Calculated properties

Cd8 S3 Se4 Te1 (space group P3m1) / PBEsol+D3 (remark: doubtful: it includes the strain energy of another functional's geometry) / ΔH$_{mix}$ relative to Cd$_{2}$SeS (P3m1) and Cd$_{2}$TeSe (P3m1) 0.777 meV/atom
Cd8 S1 Se4 Te3 (space group P3m1) / hybrid DFT (HSE06) (remark: doubtful: it includes the strain energy of another functional's geometry) / ΔH$_{mix}$ relative to Cd$_{2}$SeS (P3m1) and Cd$_{2}$TeSe (P3m1) 2.651 meV/atom